Simulation summary

## clinopyroxene CaZnGe2O6 (C2/c), (010) surface, ending in 2 O over Ca
r2SCAN meta-GGA results
shift of the outer O atoms toward the vacuum, relative to the slab midplane: -0.01 Å

## (10-14) Ca2NBr surface (R-3m, no. 166), Ca termination above NBr
r2SCAN meta-GGA results
shift of the outer Ca atoms toward the vacuum, relative to the slab midplane: -0.13 Å

## KPrS2 (R-3m), (10-14) surface, ending in S over KPr
r²SCAN+rVV10 results
shift of the outer S atoms toward the vacuum, relative to the slab midplane: -0.02 Å

## CdZnSeS (P3m1), (11-20) surface, ending in CdZnSeS over CdZnSeS
r2SCAN meta-GGA results
shift of the outer Zn atoms toward the vacuum, relative to the slab midplane: -0.52 Å
shift of the outer S atoms toward the vacuum, relative to the slab midplane: 0.20 Å
shift of the outer Cd atoms toward the vacuum, relative to the slab midplane: -0.39 Å
shift of the outer Se atoms toward the vacuum, relative to the slab midplane: 0.07 Å

## (110) Al2Y6O surface (Fm-3m, no. 225), half a layer of Y termination above Y2Al2O
r2SCAN meta-GGA results
shift of the outer Y atoms toward the vacuum, relative to the slab midplane: -0.07 Å

## (10-11) D019 SnMg3 surface, 2 Mg termination above MgSn
r2SCAN meta-GGA results
shift of the outer Mg atoms toward the vacuum, relative to the slab midplane: -0.07 Å

## NaYTiO4 (Pbcm), (211) surface, ending in O (out of Na2O) over 2 Na (out of Na2O) and 2 O
r2SCAN meta-GGA results
shift of the outer O atoms toward the vacuum, relative to the slab midplane: -0.36 Å

## (10-14) MnCN2 surface (R-3m, no. 166), N termination above MnC
r2SCAN meta-GGA results
shift of the outer N atoms toward the vacuum, relative to the slab midplane: -0.39 Å

## (10-10) hexagonal TaSi2 surface, half a layer of Ta termination above 2 Si
r2SCAN meta-GGA results
shift of the outer Ta atoms toward the vacuum, relative to the slab midplane: -0.30 Å

## BiSbO3 (Pnnm), (100) surface, ending in Bi over Sb
r²SCAN+rVV10 results
shift of the outer Bi atoms toward the vacuum, relative to the slab midplane: 0.00 Å

## SnGeS3 (P21/c), (010) surface, ending in S over Sn
r²SCAN+rVV10 results
shift of the outer S atoms toward the vacuum, relative to the slab midplane: 0.04 Å

## (10-14) InGeTe3 surface (R-3, no. 148), Te termination above InTe and Ge
r²SCAN+rVV10 results
shift of the outer Te atoms toward the vacuum, relative to the slab midplane: -0.08 Å

## LiSr2Al(CN2)4 (C2/c), (110) surface, ending in N over LiSrC
r2SCAN meta-GGA results
shift of the outer N atoms toward the vacuum, relative to the slab midplane: -0.07 Å

## (10-10) Fe3Sc2Si surface (P63/mmc, no. 194), Sc2Fe termination above 2 Fe
r2SCAN meta-GGA results
shift of the outer Sc atoms toward the vacuum, relative to the slab midplane: 0.05 Å
shift of the outer Fe atoms toward the vacuum, relative to the slab midplane: -0.10 Å

## (110) CsCl-type RuSi surface, RuSi termination above RuSi
r2SCAN meta-GGA results
shift of the outer Si atoms toward the vacuum, relative to the slab midplane: 0.04 Å
shift of the outer Ru atoms toward the vacuum, relative to the slab midplane: -0.10 Å

## LiTaF6 (R-3), (01-12) surface, ending in F over 2 F
r2SCAN meta-GGA results
shift of the outer F atoms toward the vacuum, relative to the slab midplane: 0.10 Å

## (0001) AuPd3Mg4 surface (R-3m, no. 166), half a layer of Au termination above Mg
r2SCAN meta-GGA results
shift of the outer Au atoms toward the vacuum, relative to the slab midplane: -0.33 Å

## (010) CrAlY2O6 surface (P21/c, no. 14), 2 O termination above Y
r²SCAN+U results
shift of the outer O atoms toward the vacuum, relative to the slab midplane: -0.21 Å

## (0001) AgZr5Sb3 surface (P63/mcm, no. 193), half a layer of Zr2Ag termination above Zr3Sb3
r2SCAN meta-GGA results
shift of the outer Zr atoms toward the vacuum, relative to the slab midplane: -0.26 Å
shift of the outer Ag atoms toward the vacuum, relative to the slab midplane: -0.03 Å

## (102) MnZn3Se4 surface (I-42m, no. 121), MnZn3Se4 termination above MnZn3Se4
r2SCAN meta-GGA results
shift of the outer Se atoms toward the vacuum, relative to the slab midplane: 0.15 Å
shift of the outer Zn atoms toward the vacuum, relative to the slab midplane: -0.51 Å
shift of the outer Mn atoms toward the vacuum, relative to the slab midplane: -0.45 Å

## TaVO4 (P21/c), (001) surface, ending in 2 O over TaV
r²SCAN+U results
shift of the outer O atoms toward the vacuum, relative to the slab midplane: -0.07 Å

## (10-10) MgSr2BaSi2O8 surface (P-3m1, no. 164), half a layer of BaMg termination above 2 O and SrSiO2
r2SCAN meta-GGA results
shift of the outer Mg atoms toward the vacuum, relative to the slab midplane: -0.42 Å
shift of the outer Ba atoms toward the vacuum, relative to the slab midplane: -0.34 Å

## TlPrMo2O8 (P4/nnc), (100) surface, ending in 2 O over 2 O and TlPrMo2
r2SCAN meta-GGA results
shift of the outer O atoms toward the vacuum, relative to the slab midplane: -0.01 Å

## (114) Sn4Au4Sr3 surface (Immm, no. 71), Au termination above Au and Sn
r2SCAN meta-GGA results
shift of the outer Au atoms toward the vacuum, relative to the slab midplane: -0.51 Å